With r2SCAN+rVV10, we obtain for a free-standing (110) film of 4 cation layers cut from rutile (P42/mnm) SnO2 (2×1 cell, with 1 × (O replaced by 2 F) on each face per 43 Å² cell) (remark: not checked against measurements) a longitudinal surface stress along the 6.40 Å edge of the surface cell (negative if compressive) of 1.42 N/m, an in-plane surface stress normal to the 6.40 Å lattice vector (positive = tensile) of 0.07 N/m and a shear surface stress along the 6.40 Å cell edge (absolute value) of 0.00 N/m.